At the DFT (PBEsol) level, neutral S_Nb (site 1 of 2) in Nb6InS8 (space group No. 143) (30-atom simulation cell) shows an electronic DOS in a window of about ±0.4 eV centered on the Fermi energy of 0.345 states/eV per atom.
At the rVV10 level, neutral Te_S (site 3 of 3) in Mo2V2S3Te5 (space group No. 156) (36-atom simulation cell) shows an electronic DOS in a window of about ±0.4 eV centered on the Fermi energy of 0.375 states/eV per atom, an electron spin polarization in an energy window around EF of -18.35 %, a M_tot per cell of 4.941 μB and a maximum site-projected spin moment of 0.882 μB.
At the r2SCAN+D3(BJ) level, neutral Va_S (site 4 of 5) in TiMo3S5Se3 (space group No. 8) (24-atom simulation cell) shows an electronic DOS in a window of about ±0.4 eV centered on the Fermi energy of 0.329 states/eV per atom.
At the DFT-LDA level, neutral Cu_Ag (next to 6 Ag, 2 Al and 4 Cu) in Ag2CuAl2 (space group No. 44) (35-atom simulation cell) shows an electronic DOS in a window of about ±0.4 eV centered on the Fermi energy of 0.306 states/eV per atom.
At the mTASK level, Ni_Co in Fe2CoPt3 (space group No. 123) (dopant: Ni, 25%) shows an electronic DOS in a window of about ±0.4 eV centered on the Fermi energy of 0.621 states/eV per atom, an electron spin polarization in an energy window around EF of -64.17 %, a M_tot per cell of 39.02 μB and a maximum site-projected spin moment of 3.479 μB.
According to DFT (r2SCAN), TiPd2Au4 (space group C2/m) has an electronic DOS in a window of about ±0.4 eV centered on the Fermi energy of 0.476 states/eV per atom.
According to DFT (PBEsol), C substituting for N in U2N2Te (space group I4/mmm) (1 in 10) has an electronic DOS in a window of about ±0.4 eV centered on the Fermi energy of 1.612 states/eV per atom, an electron spin polarization in an energy window around EF of 87.70 %, a M_tot per cell of 18.97 μB and a maximum site-projected spin moment of 1.448 μB.
According to DFT (PBEsol), Sn5Si4Ge (space group Cm) has an electronic DOS in a window of about ±0.4 eV centered on the Fermi energy of 0.107 states/eV per atom and an E_mix (ref. SnGe and SnSi, both Cm) of 7.367 meV atom⁻¹.
According to DFT (r2SCAN), Sr_La in LaVNiP2 (space group No. 119) (substitution level 1/5) has an electronic DOS in a window of about ±0.4 eV centered on the Fermi energy of 0.427 states/eV per atom, an electron spin polarization in an energy window around EF of 39.23 %, a M_tot per cell of 8.903 μB and a maximum site-projected spin moment of 1.496 μB.
According to DFT (r2SCAN), Mn_Co (site 2 of 2) in Co2NiCuAl4 (space group No. 99) (substitution level 1/8) has an electronic DOS in a window of about ±0.4 eV centered on the Fermi energy of 0.403 states/eV per atom, an electron spin polarization in an energy window around EF of 0.66 %, a M_tot per cell of 5.23 μB and a maximum site-projected spin moment of 2.575 μB.
According to DFT (r2SCAN), Si substituting for C (site 4 of 4) in Ti5Mo2C7 (space group R-3m) (4.76% Si) has an electronic DOS in a window of about ±0.4 eV centered on the Fermi energy of 0.302 states/eV per atom.
At the hybrid DFT (HSE06) level, Zr4AsSe5 (space group No. 12) shows an electronic DOS in a window of about ±0.4 eV centered on the Fermi energy of 0.309 states/eV per atom.
According to DFT (PBEsol), Ta2Ru5Al3 (space group No. 2) has an electronic DOS in a window of about ±0.4 eV centered on the Fermi energy of 0.396 states/eV per atom.
At the MS0 level, neutral Va_Al in Ga2AlN2P (space group No. 186) (36-atom simulation cell) shows an electronic DOS in a window of about ±0.4 eV centered on the Fermi energy of 0.193 states/eV per atom.
At the TASK level, Y3InN2 (space group P63/mmc) shows an electronic DOS in a window of about ±0.4 eV centered on the Fermi energy of 0.285 states/eV per atom.
According to DFT (PBEsol), neutral H_i in UPd5Al2 (space group No. 69) (32-atom simulation cell) has an electronic DOS in a window of about ±0.4 eV centered on the Fermi energy of 0.979 states/eV per atom, an electron spin polarization in an energy window around EF of 72.26 %, a M_tot per cell of 8.65 μB and a maximum site-projected spin moment of 1.884 μB.